DFT results

At the HSE06@PBE level, SnWO5 (Pm, No. 6) shows a theoretical band gap of 2.11 eV.